a Σ5(210) grain boundary in Cu with S in hole 1, in a 5-fold cell
functional: PET-MAD (a learned potential)
segregation energy per defect: -0.653 eV
excess volume: 0.510 Å